Relaxed structures from a DFT study of an O vacancy near the interface of Al-doped HfO2/SiO2 on Si(001)

They can include metastable forms and reference structures, such as a clean host or a free molecule. Learned potentials proposed many of the starting structures, and made any amorphous part.

A reaction's end (Al4H6Hf30O130Si122), relaxed in r2SCAN:
292
Lattice="10.8885 0 0 0 10.8885 0 1.0586 -0.7859 38.2747" pbc="T T T"
O 2.988 2.786 0.135
Si 9.415 9.188 0.27
Si 1.971 1.541 0.401
Si 9.969 4.247 0.455
Si 1.237 6.5 0.511
Si 6.481 0.765 0.552
Si 4.117 3.843 0.632
Si 7.269 6.917 0.554
Si 4.831 9.934 0.627
Si 0.242 2.608 1.66
Si 0.12 8.133 1.725
Si 8.339 10.772 1.682
Si 5.66 2.586 1.83
Si 2.894 5.427 1.816
Si 8.434 5.365 1.838
Si 5.705 8.126 1.816
Si 3.016 10.847 1.781
Si 9.734 1.272 3.018
Si 1.571 9.47 3.044
Si 1.558 3.983 3.129
Si 7.037 3.991 3.123
Si 4.289 6.781 3.127
Si 4.284 1.304 3.24
Si 9.737 6.771 3.194
Si 7.076 9.436 3.197
Si 0.216 -0.057 4.419
Si 5.681 -0.076 4.524
Si 8.412 2.639 4.452
Si 2.915 2.676 4.538
Si 0.223 5.373 4.49
Si 5.662 5.384 4.457
Si 2.919 8.134 4.466
Si 8.392 8.094 4.57
Si 1.548 1.293 5.848
Si 7.044 1.309 5.842
Si 4.308 4.045 5.842
Si 9.739 4.018 5.843
Si 1.587 6.748 5.831
Si 9.775 9.485 5.84
Si 7 6.728 5.875
Si 4.284 9.467 5.86
Si 2.925 -0.051 7.216
Si 8.403 -0.049 7.186
Si 0.207 2.666 7.212
Si 5.668 2.675 7.188
Si 2.957 5.408 7.19
Si 8.378 5.372 7.221
Si 0.224 8.108 7.191
Si 5.64 8.104 7.221
Si 1.596 4.046 8.539
Si 7.028 9.494 8.54
Si 4.305 1.324 8.562
Si 9.735 1.301 8.567
Si 7.009 4.019 8.576
Si 4.286 6.747 8.585
Si 9.745 6.764 8.567
Si 1.559 9.463 8.564
Si 11.081 -0.069 9.922
Si 5.686 -0.031 9.917
Si 8.364 2.645 9.917
Si 2.941 2.692 9.916
Si 5.653 5.388 9.931
Si 11.142 5.409 9.906
Si 2.918 8.117 9.919
Si 8.371 8.144 9.914
Si 1.569 1.302 11.237
Si 9.765 4.015 11.196
Si 4.298 9.486 11.227
Si 7.032 1.311 11.339
Si 4.3 4.035 11.308
Si 1.583 6.776 11.319
Si 6.998 6.792 11.259
Si 9.703 9.501 11.322
Si 8.435 5.417 12.497
Si 2.974 -0.021 12.57
Si 11.066 2.632 12.578
Si 5.598 8.138 12.631
Si 5.671 2.69 12.683
Si 2.974 5.424 12.675
Si 11.081 8.147 12.659
Si 8.355 -0.051 12.758
Si 1.557 4.009 13.878
Si 7.065 4.153 13.903
Si 1.602 9.532 13.936
Si 4.308 1.3 14.017
Si 9.704 6.755 13.963
Si 9.732 1.346 14.095
Si 4.311 6.77 14.111
Si 6.919 9.465 14.071
Si 2.746 2.533 15.235
Si 10.893 5.142 15.184
Si 6.242 5.918 15.22
Si 7.895 7.649 15.161
Si 0.592 0.272 15.283
Si 8.585 3.057 15.281
Si 3.046 8.344 15.346
Si 5.285 10.554 15.43
O 9.765 4.097 15.744
O 1.646 1.425 15.762
O 4.163 9.429 15.842
H 3.349 3.192 16.42
O 0.807 5.662 16.499
H 8.239 7.977 16.563
O 7.792 2.69 16.667
O 2.268 7.823 16.695
O 11.119 10.443 16.713
O 6.171 5.425 16.789
O 5.73 0.283 16.863
Si 1.169 6.906 17.445
O 9.749 1.497 17.821
O 10.7 7.699 17.797
Si 10.469 0.09 18.074
Si 8.307 2.167 18.107
O 4.013 5.236 18.175
Si 5.587 5.586 18.272
Si 6.043 0.108 18.449
O 9.438 9.856 18.589
O 7.281 1.114 18.718
O 6.522 9.488 18.74
O 1.736 6.339 18.848
O 5.738 7.07 18.862
Si 9.726 8.294 18.93
O 8.296 7.566 18.971
O 8.519 3.305 19.236
O 0.646 0.335 19.301
O 6.271 4.564 19.311
Si 2.915 5.366 19.339
O 4.849 0.498 19.447
Si 6.829 8.092 19.463
O 2.318 3.837 19.584
Si 7.505 4.088 20.225
O 10.423 8.246 20.387
O 3.54 5.885 20.726
Si 11.116 0.703 20.808
O 8.373 5.332 20.826
H 0.939 2.126 20.903
O 9.524 0.991 20.964
Si 2.352 3.135 21.012
O 6.798 8.149 21.074
O 6.879 0.159 21.335
Hf 4.892 0.647 21.438
O 3.359 1.997 21.36
O 6.889 3.205 21.451
O 0.715 -0.373 21.889
Si 8.322 0.436 21.912
O 1.819 7.91 22.135
O 2.11 4.175 22.198
Hf 10.849 8.648 22.232
O 3.9 10.082 22.188
Si 9.081 5.597 22.253
O 10.604 5.173 22.421
Hf 2.857 6.322 22.541
Al 7.658 8.421 22.517
O 8.874 9.835 22.532
O 9.041 7.241 22.651
H 1.187 1.73 23.015
O 11.315 2.297 23.195
O 8.116 1.296 23.285
O 5.254 1.556 23.347
O 8.144 4.772 23.323
Hf 6.798 2.946 23.438
Al 0.775 4.164 23.508
O 4.084 7.538 23.49
Hf 2.865 9.37 23.656
O 6.944 8.859 24.067
O 1.76 5.692 24.179
O 0.757 8.798 24.217
O 5.141 3.816 24.342
O 2.662 0.417 24.591
Hf 8.402 -0.364 24.783
Hf 3.844 2.18 24.829
O 2.096 3.285 24.812
O 10.369 3.885 24.846
O 10.189 0.395 24.888
Hf 5.48 7.799 25.211
Hf 8.729 5.038 25.327
O 6.876 6.136 25.287
Hf 11.155 2.015 25.369
O 7.495 3.367 25.413
O 3.896 9.228 25.395
O 7.485 0.811 25.929
O 4.253 6.171 25.854
Hf 2.419 5.127 26.023
O 10.016 6.384 26.022
Hf 11.021 8.166 26.026
O 9.17 9.163 26.14
Hf 5.684 4.693 26.171
O 4.444 1.252 26.49
Hf 2.953 -0.232 26.729
O 3.86 3.738 26.679
O 1.581 1.463 26.799
O 1.589 6.84 26.861
O 6.087 8.43 26.975
O 1.375 9.393 27.065
Hf 8.048 2.227 27.23
O 10.053 2.212 27.18
O 0.957 4.339 27.273
O 8.615 4.577 27.405
O 6.23 3.217 27.631
O 6.079 5.831 27.905
Hf 10.382 5.647 28.061
O 10.387 7.82 28.115
O 3.721 9.098 28.202
Hf 8.895 9.353 28.153
O 7.926 0.331 28.367
Hf 4.389 2.382 28.365
Hf 0.918 2.557 28.487
O 3.032 0.759 28.617
Hf 1.905 7.96 28.609
Hf 5.533 7.659 28.703
O 10.346 -0.577 29.014
O 3.581 6.646 28.96
O 2.716 3.358 29.112
Hf 7.056 4.69 29.208
O 7.717 8.259 29.291
O 5.379 0.921 29.525
O 7.899 2.799 29.487
O 10.731 3.99 29.528
O 0.916 6.363 29.613
O 8.92 5.779 29.731
O 5.126 3.939 29.817
Hf 3.79 -0.585 29.926
Hf 7.365 1.03 30.111
Hf 3.465 5.036 30.154
O 1.822 9.43 30.152
O 0.881 1.553 30.343
O 6.459 6.339 30.433
O 5.049 8.696 30.446
Al 8.094 7.11 30.706
Hf 10.992 -0.358 30.804
Hf 10.918 5.254 31.074
O 8.906 0.148 31.15
O 1.955 4.708 31.519
O 3.8 -0.092 31.825
O 3.991 6.136 31.753
O 6.552 0.286 31.862
Al 1.241 2.266 31.942
O 9.482 6.607 32.008
O 7.486 8.246 31.982
Hf 5.417 7.6 32.219
O 10.136 9.147 32.21
O 10.838 3.466 32.429
O 0.946 7.004 32.528
Si 5.135 -0.021 32.693
O 11.469 0.705 32.661
O 2.758 2.443 32.727
Hf 7.977 9.999 32.757
Si 10.403 7.679 32.876
O 7.284 3.453 33.144
O 6.248 6.046 33.184
Hf 2.564 5.97 33.259
O 5.653 9.436 33.25
O 3.52 7.964 33.351
O 5.12 1.355 33.525
O 9.154 1.425 33.628
O 4.692 3.912 33.559
Si 6.189 4.559 33.745
Si 3.959 2.469 33.768
Si 10.684 0.951 34.064
Si 10.934 3.726 34.1
Si 8.282 2.725 34.227
O 1.059 4.918 34.272
O 10.115 7.962 34.471
O 9.395 3.855 34.624
O 3.482 -0.458 34.673
O 7.611 -0.481 34.685
O 11.391 2.258 34.713
Si 3.215 8.835 34.7
O 10.666 -0.365 34.977
O 3.5 5.836 35.008
O 1.632 8.61 34.973
O 3.537 2.1 35.304
O 6.627 4.615 35.288
O 7.448 2.05 35.425
Si 11.02 8.985 35.413
Si 7.073 0.512 35.844
Si 3.887 0.605 35.868
O 4.054 8.208 35.928
O 5.473 0.421 36.181
Si 3.92 6.635 36.326
Si 6.379 4.95 36.823
O 5.318 6.153 36.971
O 10.86 8.876 37.009
O 2.907 0.214 37.116
O 7.868 0.234 37.231
H 10.361 2.915 37.519
O 5.838 3.618 37.537
O 7.763 5.4 37.491
O 2.806 6.522 37.478
H 5.61 8.828 37.488
O 1.254 4.573 38.239
O 9.382 7.232 38.252

A reaction's end (Al4H6Hf30O130Si122), relaxed in r2SCAN:
292
Lattice="10.8885 0 0 0 10.8885 0 1.0586 -0.7859 38.2747" pbc="T T T"
O 2.987 2.787 0.136
Si 9.414 9.174 0.296
Si 1.968 1.539 0.38
Si 6.472 0.752 0.546
Si 9.959 4.232 0.454
Si 1.227 6.487 0.512
Si 7.262 6.907 0.544
Si 4.824 9.92 0.625
Si 4.113 3.838 0.651
Si 0.231 2.588 1.655
Si 0.109 8.107 1.744
Si 8.321 10.756 1.693
Si 5.648 2.564 1.84
Si 8.415 5.345 1.833
Si 2.876 5.412 1.828
Si 5.692 8.106 1.813
Si 2.997 10.829 1.766
Si 9.722 1.252 3.024
Si 1.54 3.959 3.135
Si 7.024 3.968 3.132
Si 4.277 6.763 3.136
Si 1.56 9.45 3.051
Si 4.263 1.276 3.241
Si 9.717 6.741 3.203
Si 7.057 9.412 3.204
Si 0.197 -0.086 4.428
Si 2.893 2.644 4.545
Si 8.395 2.61 4.464
Si 0.2 5.339 4.502
Si 5.641 5.356 4.467
Si 2.901 8.107 4.479
Si 5.654 10.781 4.533
Si 8.369 8.063 4.579
Si 1.565 6.713 5.843
Si 1.526 1.261 5.861
Si 7.021 1.276 5.851
Si 4.284 4.012 5.852
Si 9.718 3.983 5.862
Si 6.978 6.695 5.889
Si 4.263 9.435 5.879
Si 9.753 9.451 5.851
Si 2.896 -0.089 7.233
Si 8.374 -0.09 7.201
Si 5.641 2.638 7.2
Si 11.069 2.624 7.231
Si 8.35 5.333 7.237
Si 2.927 5.364 7.208
Si 5.614 8.064 7.241
Si 11.084 8.068 7.205
Si 4.278 1.285 8.578
Si 9.704 1.258 8.586
Si 1.567 3.999 8.565
Si 6.981 3.977 8.594
Si 4.257 6.702 8.604
Si 9.714 6.722 8.587
Si 1.529 9.421 8.581
Si 7.003 9.45 8.564
Si 5.654 -0.074 9.934
Si 11.042 -0.121 9.943
Si 2.91 2.638 9.946
Si 8.33 2.597 9.94
Si 11.102 5.359 9.928
Si 2.883 8.067 9.938
Si 8.338 8.092 9.946
Si 5.622 5.341 9.955
Si 9.723 3.965 11.227
Si 4.266 9.438 11.239
Si 1.533 1.237 11.263
Si 4.273 3.984 11.334
Si 1.542 6.725 11.339
Si 6.961 6.738 11.298
Si 6.998 1.26 11.366
Si 9.67 9.448 11.356
Si 8.388 5.352 12.548
Si 2.926 -0.106 12.6
Si 11.031 2.573 12.597
Si 5.635 2.63 12.717
Si 2.935 5.374 12.689
Si 5.552 8.097 12.655
Si 11.044 8.087 12.695
Si 8.31 -0.111 12.791
Si 1.526 3.952 13.888
Si 4.253 1.228 14.028
Si 7.019 4.083 13.967
Si 9.664 6.699 14.004
Si 1.578 9.436 13.997
Si 9.706 1.279 14.115
Si 4.252 6.734 14.124
Si 6.87 9.406 14.118
Si 2.703 2.469 15.25
Si 10.878 5.087 15.208
Si 6.153 5.869 15.238
Si 7.843 7.577 15.203
Si 0.563 0.194 15.302
Si 8.576 2.987 15.312
Si 2.995 8.246 15.474
Si 5.213 10.497 15.463
O 1.601 1.364 15.778
O 9.748 4.041 15.75
O 4.111 9.361 15.924
H 3.312 3.128 16.431
O 0.805 5.556 16.531
H 8.188 7.899 16.608
O 7.855 2.606 16.729
O 11.127 10.318 16.711
O 5.905 5.443 16.799
O 5.649 0.317 16.86
O 2.279 7.669 16.851
Si 1.171 6.713 17.583
O 9.87 1.402 17.861
O 10.691 7.501 17.944
Si 10.558 -0.03 18.115
Si 8.414 2.037 18.135
Si 5.488 5.483 18.342
Si 6.032 0.11 18.424
O 3.978 4.916 18.437
O 9.474 9.767 18.599
O 7.405 0.922 18.662
O 6.295 9.427 18.678
O 1.704 5.998 18.945
O 5.636 6.955 18.988
O 8.198 7.602 19.046
Si 9.694 8.215 18.999
O 6.402 4.477 19.19
O 0.787 0.128 19.282
O 8.595 3.148 19.298
O 4.945 0.697 19.465
Si 2.801 4.955 19.536
Si 6.693 8.088 19.479
O 2.214 3.466 19.872
Si 7.582 4.048 20.17
O 10.403 8.172 20.448
O 8.442 5.335 20.69
Si 0.575 0.595 20.833
O 3.411 5.504 20.94
O 9.823 0.952 21.003
O 6.611 8.289 21.074
Si 1.972 2.544 21.212
O 7.063 0.197 21.341
Hf 5.051 0.813 21.439
O 6.908 3.258 21.427
Si 8.546 0.497 21.878
O 3.403 2.131 21.948
O 0.868 10.243 21.859
Si 9.002 5.854 22.103
O 4.032 10.23 22.097
O 2.002 7.873 22.203
O 1.117 3.407 22.297
O 10.63 5.849 22.264
Hf 10.883 8.446 22.299
O 8.765 7.421 22.497
Al 7.545 8.71 22.452
Hf 3.217 6.451 22.612
O 8.968 9.923 22.619
O 8.302 1.446 23.207
H 11.524 2.11 23.191
O 8.248 4.888 23.193
O 5.559 1.545 23.339
Al 11.488 4.718 23.313
Hf 6.934 3.052 23.424
O 4.398 7.78 23.401
Hf 2.96 9.433 23.514
O 11.332 1.402 23.863
H 1.298 0.886 23.971
O 2.005 5.643 23.976
O 6.901 9.111 24.064
O 0.925 8.96 24.213
O 5.152 3.852 24.312
Hf 3.862 2.142 24.426
O 2.708 0.396 24.468
O 10.451 4.123 24.605
Hf 8.25 -0.088 24.773
O 10.104 6.786 24.894
O 2.273 3.286 24.95
Hf 8.759 5.381 25.19
O 6.903 6.293 25.22
Hf 5.562 7.99 25.23
O 7.58 3.565 25.332
O 3.946 9.319 25.366
O 9.415 1.384 25.554
Hf 11.094 2.517 25.724
O 4.295 6.299 25.718
O 7.011 0.781 25.895
Hf 10.978 8.236 25.905
Hf 2.536 5.099 25.988
O 9.328 9.52 25.958
Hf 5.763 4.765 26.114
O 4.268 1.505 26.309
Hf 2.944 -0.141 26.626
O 1.433 1.326 26.791
O 1.375 6.675 26.923
Hf 8.132 2.1 27.023
O 3.982 4.101 26.972
O 6.392 8.539 27.023
O 0.989 4.153 27.073
O 1.494 9.299 27.074
O 8.893 4.887 27.167
O 6.375 3.243 27.529
O 10.114 2.417 27.622
O 9.852 7.52 27.566
O 6.197 5.872 27.858
Hf 8.7 9.175 27.963
Hf 10.567 5.595 28.072
O 8.076 0.317 28.247
O 3.885 9.097 28.153
Hf 4.484 2.452 28.261
O 3.085 0.824 28.531
Hf 1.054 2.466 28.593
Hf 2.071 7.995 28.578
Hf 5.661 7.683 28.711
O 3.635 6.625 28.957
O 10.222 9.703 29.102
O 2.82 3.352 29.187
Hf 7.128 4.676 29.182
O 7.661 8.21 29.344
O 5.481 0.909 29.365
O 7.969 2.82 29.465
O 11.035 4.121 29.529
O 11.64 6.687 29.605
Hf 3.903 -0.54 29.828
O 5.264 3.904 29.785
O 8.971 5.71 29.784
Hf 7.464 1.033 29.992
O 1.938 9.459 30.059
Hf 3.638 5.036 30.173
O 0.845 1.406 30.326
O 6.481 6.291 30.435
O 5.089 8.699 30.441
Al 8.121 7.055 30.743
Hf 10.954 -0.526 30.753
O 8.964 0.151 31.082
Hf 11 5.375 31.088
O 2.032 4.902 31.456
O 3.861 -0.018 31.718
O 6.605 0.366 31.773
O 4.08 6.178 31.77
Al 1.226 2.126 31.933
O 7.517 8.251 31.981
O 9.49 6.604 32.071
Hf 5.464 7.644 32.232
O 10.926 3.445 32.339
O 10.106 9.153 32.273
O 0.953 7.075 32.547
Si 5.185 0.06 32.598
O 2.76 2.468 32.637
O 11.479 0.597 32.659
Hf 7.979 10.039 32.719
Si 10.391 7.686 32.94
O 7.288 3.471 33.138
Hf 2.606 6.038 33.235
O 6.291 6.081 33.211
O 5.703 9.526 33.18
O 3.559 8.016 33.356
O 5.137 1.411 33.459
O 4.686 3.956 33.49
O 9.174 1.419 33.575
Si 3.957 2.506 33.697
Si 6.194 4.581 33.735
Si 10.69 0.919 34.046
Si 10.987 3.713 34.008
Si 8.313 2.733 34.184
O 1.095 4.921 34.18
O 9.448 3.858 34.532
O 10.131 7.957 34.534
O 3.511 -0.428 34.648
O 11.427 2.244 34.634
O 7.629 -0.456 34.654
Si 3.227 8.873 34.709
O 10.65 -0.352 35.02
O 3.505 5.865 34.999
O 1.641 8.658 34.97
O 3.539 2.134 35.234
O 6.579 4.588 35.291
O 7.522 2.064 35.415
Si 11.033 9.002 35.452
Si 7.1 0.535 35.825
Si 3.903 0.652 35.829
O 4.045 8.229 35.943
O 5.492 0.483 36.136
Si 3.913 6.649 36.331
Si 6.366 4.951 36.825
O 5.31 6.16 36.972
O 10.894 8.879 37.047
O 2.923 0.253 37.076
O 7.861 0.225 37.222
H 10.357 2.901 37.513
O 7.761 5.41 37.465
O 2.795 6.513 37.477
H 5.615 8.824 37.481
O 5.842 3.627 37.564
O 1.245 4.559 38.238
O 9.382 7.223 38.251

A reaction's end (Al4H6Hf30O130Si122), relaxed in r2SCAN:
292
Lattice="10.8885 0 0 0 10.8885 0 1.0586 -0.7859 38.2747" pbc="T T T"
O 2.99 2.798 0.127
Si 9.417 9.187 0.297
Si 1.969 1.554 0.382
Si 9.968 4.25 0.447
Si 6.471 0.76 0.548
Si 1.236 6.503 0.511
Si 7.264 6.918 0.532
Si 4.822 9.931 0.624
Si 4.118 3.844 0.651
Si 0.239 2.61 1.653
Si 0.119 8.127 1.738
Si 8.329 10.775 1.687
Si 5.656 2.577 1.839
Si 2.888 5.428 1.821
Si 8.423 5.363 1.823
Si 5.7 8.121 1.806
Si 3.005 10.85 1.767
Si 9.731 1.276 3.016
Si 1.568 9.473 3.044
Si 1.551 3.982 3.129
Si 7.034 3.99 3.121
Si 4.286 6.782 3.128
Si 4.273 1.296 3.24
Si 9.726 6.762 3.192
Si 7.067 9.432 3.195
Si 0.211 -0.055 4.418
Si 5.672 -0.082 4.524
Si 8.41 2.64 4.452
Si 2.91 2.674 4.537
Si 0.215 5.37 4.49
Si 5.659 5.384 4.456
Si 2.917 8.137 4.466
Si 8.386 8.091 4.568
Si 1.543 1.293 5.849
Si 7.038 1.308 5.837
Si 4.303 4.044 5.839
Si 9.734 4.016 5.847
Si 1.581 6.748 5.827
Si 9.77 9.484 5.837
Si 6.996 6.727 5.875
Si 4.279 9.466 5.865
Si 2.92 -0.051 7.217
Si 8.398 -0.049 7.184
Si 0.203 2.665 7.214
Si 5.665 2.675 7.186
Si 2.952 5.408 7.187
Si 8.374 5.373 7.222
Si 0.22 8.108 7.189
Si 5.637 8.102 7.223
Si 1.593 4.046 8.539
Si 7.025 9.493 8.541
Si 4.303 1.325 8.562
Si 9.729 1.3 8.566
Si 7.005 4.019 8.576
Si 4.281 6.746 8.585
Si 9.742 6.765 8.568
Si 1.555 9.464 8.565
Si 11.076 -0.068 9.922
Si 5.683 -0.03 9.917
Si 8.362 2.645 9.917
Si 2.939 2.693 9.917
Si 5.65 5.39 9.931
Si 11.139 5.41 9.906
Si 2.915 8.117 9.92
Si 8.369 8.145 9.917
Si 1.565 1.303 11.235
Si 9.763 4.015 11.196
Si 4.296 9.486 11.227
Si 7.031 1.31 11.339
Si 4.299 4.037 11.308
Si 1.579 6.777 11.32
Si 6.995 6.793 11.262
Si 9.701 9.502 11.325
Si 8.434 5.416 12.498
Si 2.967 -0.024 12.569
Si 11.067 2.635 12.579
Si 5.596 8.143 12.634
Si 5.671 2.69 12.681
Si 2.972 5.427 12.673
Si 11.078 8.149 12.662
Si 8.353 -0.051 12.762
Si 1.558 4.014 13.878
Si 7.067 4.148 13.904
Si 1.601 9.53 13.943
Si 4.301 1.301 14.008
Si 9.699 6.758 13.964
Si 9.736 1.346 14.096
Si 4.306 6.774 14.109
Si 6.918 9.468 14.081
Si 2.748 2.537 15.232
Si 10.897 5.151 15.185
Si 6.235 5.915 15.209
Si 7.891 7.646 15.169
Si 0.594 0.273 15.289
Si 8.595 3.058 15.283
Si 3.045 8.344 15.359
Si 5.276 10.565 15.428
O 9.771 4.103 15.74
O 1.648 1.429 15.761
O 4.162 9.434 15.846
H 3.356 3.195 16.415
O 0.807 5.672 16.501
H 8.235 7.959 16.575
O 7.824 2.684 16.677
O 2.274 7.823 16.712
O 11.131 10.446 16.723
O 6.148 5.411 16.771
O 5.702 0.327 16.852
Si 1.171 6.906 17.462
O 10.702 7.703 17.812
O 9.799 1.512 17.852
Si 10.517 0.103 18.098
Si 8.338 2.156 18.114
O 4.002 5.235 18.179
Si 5.58 5.575 18.26
Si 6.049 0.115 18.427
O 9.484 9.881 18.636
O 7.32 1.079 18.691
O 6.507 9.48 18.664
O 5.771 7.053 18.85
O 1.733 6.323 18.86
O 8.321 7.613 19.038
Si 9.764 8.314 18.971
O 0.724 0.33 19.304
O 8.516 3.281 19.259
O 6.263 4.533 19.276
Si 2.915 5.354 19.356
O 4.883 0.513 19.456
Si 6.821 8.117 19.451
O 2.322 3.831 19.638
Si 7.487 4.086 20.214
O 10.512 8.26 20.398
O 3.57 5.891 20.726
Si 11.223 0.646 20.83
O 8.351 5.337 20.793
O 9.64 1.02 20.985
H 1.081 2.044 20.988
Si 2.389 3.149 21.082
O 6.712 8.244 21.053
O 6.941 0.206 21.307
Hf 4.946 0.683 21.441
O 3.501 2.11 21.424
O 6.857 3.234 21.452
Si 8.385 0.484 21.877
O 0.758 10.434 21.9
O 2.109 4.224 22.231
Si 9.058 5.678 22.205
O 1.869 7.879 22.184
O 3.928 10.128 22.181
Hf 10.87 8.572 22.279
O 10.604 5.32 22.371
O 8.966 7.321 22.486
Al 7.616 8.507 22.476
O 8.884 9.888 22.538
Hf 2.949 6.316 22.56
H 10.274 2.359 22.929
O 8.2 1.413 23.209
O 11.193 2.523 23.17
O 8.171 4.819 23.298
O 5.333 1.543 23.391
Hf 6.811 2.999 23.444
Al 0.727 4.324 23.492
O 4.174 7.547 23.507
Hf 2.905 9.37 23.644
O 6.932 8.905 24.057
O 1.828 5.722 24.203
O 0.847 8.91 24.233
O 5.128 3.844 24.335
O 2.733 0.39 24.613
Hf 8.455 -0.27 24.728
O 10.193 0.59 24.805
Hf 3.878 2.143 24.814
O 2.131 3.265 24.807
O 10.438 4.062 24.959
O 9.952 6.726 24.98
Hf 5.532 7.844 25.231
Hf 8.756 5.211 25.28
O 6.834 6.177 25.285
Hf 11.212 2.144 25.366
O 7.52 3.444 25.388
O 3.924 9.21 25.423
O 7.467 0.873 25.864
O 4.237 6.202 25.936
Hf 10.931 8.12 25.935
Hf 2.443 5.094 26.031
O 9.241 9.332 26.058
Hf 5.696 4.694 26.169
O 4.453 1.219 26.496
Hf 2.938 -0.268 26.699
O 3.891 3.717 26.695
O 1.582 1.392 26.783
O 1.316 6.675 26.962
O 6.285 8.441 27.029
O 1.426 9.258 27.127
Hf 8.101 2.246 27.15
O 10.104 2.223 27.199
O 1.048 4.198 27.27
O 8.74 4.686 27.331
O 6.28 3.209 27.606
O 9.798 7.413 27.642
O 6.111 5.79 27.93
Hf 8.659 9.109 28.029
Hf 10.499 5.521 28.118
O 3.813 9.005 28.203
O 8.017 0.244 28.3
Hf 4.444 2.328 28.347
Hf 1.012 2.474 28.487
O 3.034 0.72 28.609
Hf 1.996 7.921 28.618
Hf 5.579 7.614 28.724
O 3.557 6.525 28.99
O 10.196 9.627 29.137
O 2.787 3.286 29.181
Hf 7.088 4.632 29.228
O 5.433 0.831 29.442
O 7.977 2.738 29.393
O 7.582 8.129 29.366
O 10.867 3.988 29.556
O 11.582 6.566 29.63
O 5.223 3.812 29.85
O 8.916 5.648 29.856
Hf 3.834 10.257 29.897
Hf 7.428 0.967 30.017
O 1.883 9.377 30.121
Hf 3.593 4.954 30.226
O 11.681 1.385 30.279
O 6.43 6.218 30.49
O 5.034 8.62 30.473
Hf 10.93 -0.545 30.765
Al 8.06 7 30.785
O 8.932 0.108 31.104
Hf 10.909 5.281 31.108
O 1.965 4.834 31.461
O 3.819 -0.089 31.775
O 6.575 0.289 31.802
O 4.033 6.111 31.808
Al 1.201 2.106 31.881
O 7.475 8.207 32.007
O 9.445 6.555 32.108
Hf 5.419 7.591 32.262
O 10.076 9.115 32.292
O 10.886 3.394 32.359
Si 5.157 -0.003 32.634
O 11.462 0.582 32.639
O 2.737 2.431 32.614
O 0.913 7.026 32.558
Hf 7.962 9.985 32.744
Si 10.358 7.644 32.954
O 7.273 3.435 33.127
Hf 2.553 5.997 33.249
O 6.263 6.041 33.235
O 5.665 9.466 33.227
O 3.514 7.981 33.349
O 5.112 1.369 33.463
O 4.669 3.909 33.498
O 9.153 1.379 33.579
Si 3.928 2.464 33.685
Si 6.175 4.535 33.74
Si 10.676 0.885 34.033
Si 10.964 3.661 34.029
Si 8.291 2.693 34.181
O 1.07 4.868 34.204
O 9.424 3.813 34.546
O 10.109 7.917 34.552
O 3.468 -0.454 34.655
O 7.607 -0.497 34.673
O 11.405 2.197 34.651
Si 3.206 8.843 34.703
O 10.641 -0.393 34.995
O 3.479 5.84 35.003
O 1.627 8.606 34.986
O 3.504 2.103 35.223
O 6.584 4.546 35.29
O 7.483 2.03 35.401
Si 11.018 8.97 35.452
Si 7.07 0.506 35.827
Si 3.873 0.628 35.828
O 4.055 8.209 35.92
O 5.462 0.453 36.137
Si 3.914 6.635 36.319
Si 6.377 4.941 36.816
O 5.314 6.144 36.951
O 10.888 8.886 37.048
O 2.904 0.249 37.088
O 7.844 0.224 37.223
O 7.768 5.425 37.449
H 10.368 2.917 37.506
O 2.808 6.529 37.48
H 5.608 8.832 37.481
O 5.867 3.625 37.574
O 1.254 4.578 38.235
O 9.385 7.236 38.253
